Calculated properties

Ti2IrRhCo2Al2 [P-4m2]
functional: SOGGA
mean density of states in a window of roughly ±0.4 eV centred on EF: 0.566 states/eV per atom
spin polarization near EF: 32.78 %
maximum local spin moment: 0.915 Bohr magnetons

OsScGe [P-62m], point defect Si_Ge (next to 6 Os and 3 Sc), substituted fraction x = 1/9
functional: MS-PBEl
mean density of states in a window of roughly ±0.4 eV centred on EF: 0.275 states/eV per atom

ordered Zr3In0.5Al0.5 [Pm-3], point defect Hf_Zr, substituted fraction x = 1/24
functional: DFT (r2SCAN)
mean density of states in a window of roughly ±0.4 eV centred on EF: 1.064 states/eV per atom

AuSb [Pnma]
functional: optB86b-vdW
mean density of states in a window of roughly ±0.4 eV centred on EF: 0.386 states/eV per atom

Hf3Pd4Si4 [Immm]
functional: LDA (VWN)
mean density of states in a window of roughly ±0.4 eV centred on EF: 0.346 states/eV per atom

Rh2MnTi3 [P4/mmm], point defect W_Ti (14-fold site), substituted fraction x = 1/12
functional: HSE12s
mean density of states in a window of roughly ±0.4 eV centred on EF: 0.510 states/eV per atom

IrSn [P-3m1], Cd substituting for Sn, 1 in 18
functional: DFT-PBEsol
mean density of states in a window of roughly ±0.4 eV centred on EF: 0.461 states/eV per atom

Al8NbPt6 [Cm], pair arrangement: intermediate
functional: r2SCAN+SOC
mean density of states in a window of roughly ±0.4 eV centred on EF: 0.261 states/eV per atom

GaRu4Zr3 [R-3m], point defect Sn_Ga, substituted fraction x = 1/4
functional: DFT (r2SCAN)
mean density of states in a window of roughly ±0.4 eV centred on EF: 0.352 states/eV per atom

NbMnAs [P-62m], neutral Mn vacancy, 27-atom cell
functional: DFT-PBEsol
remark: not the ground state; doubtful: the cells may be in different spin or electronic states, so their differences needn't come from the stated change
mean density of states in a window of roughly ±0.4 eV centred on EF: 0.722 states/eV per atom
spin polarization near EF: 2.59 %
net spin magnetic moment per cell: 7.585 Bohr magnetons
maximum local spin moment: 1.957 Bohr magnetons

CrTaHf [Imma]
functional: MS-PBEl
mean density of states in a window of roughly ±0.4 eV centred on EF: 0.956 states/eV per atom

SnGe5 [C2221]
functional: DFT-PBEsol
remark: doubtful: it relaxed to a cell whose proportions differ from the given one's by over 8%
mean density of states in a window of roughly ±0.4 eV centred on EF: 0.063 states/eV per atom

Hf3Ge2 [P4/mbm], point defect Mo_Ge, substituted fraction x = 1/12
functional: r2SCAN+rVV10
mean density of states in a window of roughly ±0.4 eV centred on EF: 0.591 states/eV per atom

Ni7Co2Fe2Mn [P-4m2]
functional: DFT (r2SCAN)
mean density of states in a window of roughly ±0.4 eV centred on EF: 0.598 states/eV per atom
spin polarization near EF: -48.77 %
maximum local spin moment: 3.515 Bohr magnetons

Ni8Y3Mg [Cm], neutral point defect V_Ni (site 2 of 4), calculated in a cell of 36 atoms
functional: hybrid DFT (HSE06)
mean density of states in a window of roughly ±0.4 eV centred on EF: 0.450 states/eV per atom

GeSi7C7Sn [Cm]
functional: LAK
mean density of states in a window of roughly ±0.4 eV centred on EF: 0.072 states/eV per atom

Cr5V [Cmmm]
functional: optB88-vdW
mean density of states in a window of roughly ±0.4 eV centred on EF: 0.664 states/eV per atom

ScZr7 [Immm]
functional: DFT (r2SCAN)
mean density of states in a window of roughly ±0.4 eV centred on EF: 0.921 states/eV per atom

ordered Ru2ZnSn0.5Ge0.5 [P4/mmm], neutral point defect Zn_Ge, calculated in a cell of 32 atoms
functional: r2SCAN+SOC
mean density of states in a window of roughly ±0.4 eV centred on EF: 0.941 states/eV per atom

MoW4Ta2 [Cm], neutral point defect V_W (site 1 of 4), calculated in a cell of 28 atoms
functional: r2SCAN+SOC
mean density of states in a window of roughly ±0.4 eV centred on EF: 0.551 states/eV per atom

Pd12Ag3Cu [P4/mmm], neutral Pd-on-Ag antisite (site 1 of 2), 32-atom cell
functional: BEEF-vdW
mean density of states in a window of roughly ±0.4 eV centred on EF: 1.140 states/eV per atom

GaZn2PtSc4 [R-3m], point defect Hf_Sc (8-fold site), substituted fraction x = 1/16
functional: DFT (r2SCAN)
mean density of states in a window of roughly ±0.4 eV centred on EF: 0.503 states/eV per atom

Ni2Pt [I41/amd]
functional: hybrid DFT (HSE06)
mean density of states in a window of roughly ±0.4 eV centred on EF: 0.367 states/eV per atom
spin polarization near EF: -54.64 %
maximum local spin moment: 1.132 Bohr magnetons

Cu9AuPt2 [P4/mmm], neutral point defect Pt_Cu (site 4 of 4), calculated in a cell of 48 atoms
functional: DFT-PBEsol
mean density of states in a window of roughly ±0.4 eV centred on EF: 0.376 states/eV per atom